Calculated properties

- LaMg2P2 (P-3m1): r2SCAN meta-GGA ρ_calc 3.72 g/cm^3, formation energy ΔEcp relative to the most competing phases -13 meV/atom, cohesive energy 3.99 eV/atom, density of states at the Fermi level 0.32 per eV per atom
- Mg3ZnS4 (P-43m): r2SCAN meta-GGA average volume per atom 21.9 Å³/atom
- monoclinic Sc2Zr2N3 (C2/m): r2SCAN meta-GGA shear modulus 115 GPa, elastic modulus (E) 284 GPa
- Ba2(CN2)Br2 (C2/m): HSE06 hybrid DFT calculated direct gap Eg^dir 5.25 eV